Simulation summary

sulvanite Cu3VS4 [P-43m] by r2SCAN+rVV10 -> shear modulus 29 GPa, tensile modulus 72 GPa